Computed values

formula  system  method  result
vacancy-compensated Ca-doped ZrO₂ in the antipolar Pbca structure, 6.25% Ca on cation sites, 3.12% V_O on O sites  0% biaxial strain relative to the polar phase's (001) plane, lowest-energy orientation for this phase, one Zr₃₀Ca₂O₆₂ SQS cell  r2SCAN+rVV10  effective number of nearest neighbors of Ca 5.8; average first-shell bond length of Ca 2.312 Å; effective number of nearest neighbors of Zr 6.6; average first-shell bond length of Zr 2.142 Å; effective number of nearest neighbors of O 3.4; average first-shell bond length of O 2.145 Å
monoclinic ZrO₂, space group P21/c, with Ca on 6.25% and Mo on 6.25% of cation sites  cell and ions relaxed to zero stress, single Zr₂₈Ca₂Mo₂O₆₄ SQS cell  r2SCAN+rVV10  effective number of nearest neighbors of Ca 6.7; average first-shell bond length of Ca 2.289 Å; effective number of nearest neighbors of Zr 6.6; average first-shell bond length of Zr 2.139 Å; effective number of nearest neighbors of Mo 6.0; average first-shell bond length of Mo 1.959 Å